At the PBEsol level, ordered HgS0.25Se0.75 [P3m1] (remark: without LO-TO splitting) shows an ω_max(Γ) of 246 cm⁻¹.
At the SevenNet-0 (machine-learned potential) level, MgCd2Zn5S8 [P3m1] (remark: without LO-TO splitting) shows an ω_max(Γ) of 333 cm⁻¹.
At the rSCAN level, N2TaV [Amm2] (remark: doubtful: it includes the strain energy of another functional's geometry) shows an E_form of -1.3 eV/atom.
At the PBEsol level, HfSi4TiV2 [Pm] (+1.5% shear strain between [100] and [010]) shows a D(E) averaged from about 0.2 eV below to about 0.2 eV above E_F of 0.635 states/eV per atom, a ΔE vs. the undeformed cell of 1.097 meV atom⁻¹ and a shear stress component of 1.638 GPa.
According to PBE, HfO7TiY2 [Cm] (at 10 GPa) (remark: doubtful) has an electron band mass of 2.79 mₑ.
At the r2SCAN level, β-Y2Si2O7 [C2/m] (+3% uniaxial strain along [001], other dimensions held) shows an electron band mass of 0.52 mₑ.
According to PBEsol, MoV3W4Zr2 [Cmm2] has a D(E) averaged from about 0.2 eV below to about 0.2 eV above E_F of 0.968 states/eV per atom.
According to PBEsol, ordered AlP0.5Sb0.5 [R3m] (+2.4% shear strain between [1-100] and [11-20]) has a wavenumber of the lowest-lying optical phonon at the Brillouin zone centre (negative if imaginary) of 69.36 cm⁻¹.